Formula & Symmetry & Case & Theory & Remark & Result \\
\hline
strontium monoaluminate (SrAl2O4) & #5 & - & r²SCAN & - & density 3.54 g/cc; E_compound − E_competing phases 14 meV/atom; cohesion energy 6.21 eV per atom \\
AcN3Zr2 & #71 & - & r²SCAN & - & Wulff shape elongation 1.09; flatness of the Wulff polyhedron 1.19; relative area of the most exposed facet family in the Wulff construction 22 %; area-weighted mean surface energy from the Wulff construction 1.40 J/m2; formation energy ΔE_f for a 5 nm crystallite -1.523 eV per atom; sphericity Ψ of the equilibrium particle shape 0.92 \\
copper strontium tin selenide (SrCu2SnSe4) & #40 & (011)-oriented surface & r²SCAN & may be polar & surface energy σ 0.4 J/m2 \\
CaLu2ZrSeS5 & P1 & - & r2SCAN+rVV10 & - & V/N 24 Å^3/atom \\
Nb3VO4 & Pm-3n & - & r²SCAN & - & calculated band gap 0.0 eV \\
In8Pd21V3 & #225 & - & r²SCAN & - & V/N 16 Å^3/atom \\
AsCu12Se5 & #1 & - & GGA-PBEsol & - & V/N 16 Å^3/atom \\
La3O7Rh2 & #36 & - & r²SCAN & the magnetic order is undecided & site magnetic moment (max.) 0.38 μB; J_s 0.07 T; unsigned degree of spin polarisation at E_F 100 %; lowest energy among non-FM spin configurations, referenced to FM 0.0 meV per magnetic atom \\